Computed values

RuY<sub>3</sub>B<sub>7</sub> (Cmcm) | DFT (r2SCAN) | colour CIELAB (L*) 70 | colour CIELAB (a*) -1 | colour CIELAB (b*) 0.00 | colour CIELAB (C*) 1